## gas-phase abstraction Ru(C2H5)Cp(CO)2 + CH3 → Ru(C2H4)Cp(CO)2 + CH4
r²SCAN-D4//ωB97X-D3(BJ) results
remark: the same calculation in ωB97M-V missed its lab check on transition metals' reaction enthalpies
enthalpy change of the reaction at 298 K: -60.5 kJ mol⁻¹